{"formula": "zinc molybdenum nitride ZnMoN2", "sg": "#194", "xc": "PBEsol", "enthalpy of formation [eV/atom]": -0.4}
{"formula": "intermetallic NbRuCo(11-20)", "sg": "#194", "case": "thickness t = 8.4 Å", "xc": "r2SCAN", "surface energy γ [J/m²]": 2.6}